Simulation summary

Compound & Space group & Theory & Largest atomic moment [μB] & Magnetisation [T] & Lead of parallel spins over the best other order [meV per magnetic atom] \\
\hline
BaMn2PSb & I4mm, No. 107 & r²SCAN & 3.87 & 0.00 & -392 \\